Computed values

Crystal, Symmetry, Case, Theory, Remark, N_p↑ − N_p↓ in the atom's PAW sphere [electrons]
monoclinic HfO2, "P2_1/c, no. 14", "complex formed by a sulfur atom occupying an oxygen lattice site and an indium atom occupying a hafnium lattice site, charge 0, spin 1/2, on the O site with 3 Hf at a mean 2.08 Å, about C1 symmetry, nucleus: O with 3 Hf at 2.08 to 2.14 Å, 2.99 Å from the atom with the most spin", HSE06, this charge is never the stable one, 0.020
alpha-Al2O3, R-3c, "Ge on Al's site next to Ge on Al's site, charge -1, spin 1/2, about C1 symmetry, nucleus: O with 3 Al at 1.81 to 1.97 Å and 1 Ge at 1.97 Å, 1.97 Å from the atom with the most spin", HSE06, this charge is never the stable one, 0.085
alpha-quartz SiO2, "P3_221, no. 154", "complex formed by a sulfur atom occupying an oxygen lattice site and a gallium atom occupying a silicon lattice site, charge +2, spin 1/2, about C1 symmetry, nucleus: O with 1 S at 1.58 Å and 1 Si at 1.74 Å, 1.58 Å from the atom with the most spin", HSE06, -, 0.143